First-principles data

Calculations on a single W adatom on a free-standing 2H WSe2 monolayer with 2% in-plane biaxial compression with hybrid DFT (HSE06) yield a most stable charge state for EF at midgap of 0.00 e, a most positive thermodynamically stable charge of 1 e and a q_min (stable charge states) of 0.00 e.

With r2SCAN+rVV10, we obtain for interstitial B inside the layer in free-standing monolayer 1T-HfS2 (remark: a further charge may be stable) a most stable charge state for EF at midgap of 1 e.

With r2SCAN+rVV10, we obtain for substitutional Sb on the Se site in freestanding 1T-SnSe2 monolayer a most stable charge state for EF at midgap of 1 e.

Calculations on Te on the Se sublattice in 2D Janus WSSe (2H, free-standing monolayer) with r2SCAN+rVV10 yield a most stable charge state for EF at midgap of 0.00 e.